First-principles data

Q: What does ωB97X-V give for the transition state of the gas-phase ligand exchange Ru(acac)2(CO)2 + Al(CH3)3 → Ru(acac)(CH3)(CO)2 + Al(acac)(CH3)2 (singlet path; acac: acetylacetonate)?
A: The Ru-O distance (breaking bond) is 2.12 Å, the Ru-O Mayer bond order (breaking bond) is 0.40, the Al-C distance (breaking bond) is 2.05 Å, the Al-C Mayer bond order (breaking bond) is 0.82, the Ru-C distance (forming bond) is 2.89 Å and the Ru-C Mayer bond order (forming bond) is 0.22.